Simulation summary

Calculations on CaAsS3 [P21/c] with r²SCAN yield a clamped-ion dielectric permittivity ε(∞) of 5.46, an ionic dielectric constant ε_ion of 6.74, a refr. index of 2.34, an optical birefringence of 0.066, a reflectance in the transparent region below the gap of 0.161 and an electronic polarizability of 16.8 Å³ per formula unit.